DFT results

Si2Ge3C (Imm2, no. 44); HSEsol; cell volume per atom: 17.5 Å³ per atom
TiLi2MgSe4 (I-4, no. 82); DFT-PBEsol; CBM effective mass: 1.83 m₀
titanium ditelluride (TiTe2) (P6_3/mmc, no. 194); MACE-MPA-0 (machine-learned potential) (remark: doubtful: it includes the strain energy of another functional's geometry); ΔE_f: -0.66 eV atom⁻¹; vs lab value: TiTe2 (P-3m1): formation enthalpy -50.9 kcal/mol
AsOF (Pna2_1, no. 33); G0W0+BSE; exciton binding energy (lowest direct state): 1.433 eV; spectral position of the lowest-energy bright exciton: 5.259 eV; 589 nm refractive index with excitonic contributions included: 1.768
TaTi2SiC4 (P3m1); DFT (LDA); cell volume per atom: 12.3 Å³ per atom
C2Si3 (Cm, no. 8); LAK; calculated band gap E_g: 0.00 eV
B2PAs (Pmc2_1, no. 26), +2.4% (001) biaxial strain, out-of-plane dimension fixed; MN12-SX; calculated E_g^dir: 1.599 eV
GaIn4YN6 (C2/m, no. 12); DFT-HSE06; cell volume per atom: 12.4 Å³ per atom
CaB2S4 (Cccm, no. 66); PET-OMat-S (machine-learned potential); incompressibility: 46 GPa
CsCuCl2 (P4/nmm); DFT-r2SCAN; cell volume per atom: 27.6 Å³ per atom
ordered CsLiS0.5Se0.5 (P4mm, no. 99); PET-OMat-S (machine-learned potential); cell volume per atom: 28.5 Å³ per atom
tungsten digermanide (WGe2) (I4/mmm, no. 139); DFT (LDA); N(E) within ~0.2 eV of E_F: 0.281 states/eV per atom; average Fermi velocity: 4.645 10⁵ m/s
Mg6NPBi2 (Fm-3m); DFT-HSE06; ΔE_f: -0.54 eV atom⁻¹
BaLaNO (R3m), +1% biaxial strain in the (10-10) plane; ωB97X; calculated band gap E_g: 6.69 eV
MgHgTh2N4 (Pmm2); DFT-PBEsol; lowest optical phonon frequency at Γ (imaginary shown as negative): 53.19 cm-1
AuSc2Hf (P4/mmm, no. 123); HISS (remark: without LO-TO splitting); highest-frequency Γ mode without LO–TO splitting: 221 cm-1